Simulation summary

Task: estimate the binary-encounter-Bethe (BEB) theory on Hartree-Fock orbitals with an ωB97M-V threshold result for gaseous VCl3I (name: trichloroiodovanadium) (remark: not checked against measurements; its ionization threshold is unsure; Hartree-Fock's electronic state may differ from DFT's).
Answer: total electron ionization cross section at 70 eV 16.4 Å², total electron ionization cross section at 100 eV 15.7 Å², total electron ionization cross section at 200 eV 12.2 Å², total electron ionization cross section at 500 eV 7.04 Å² and total electron ionization cross section at 1000 eV 4.24 Å²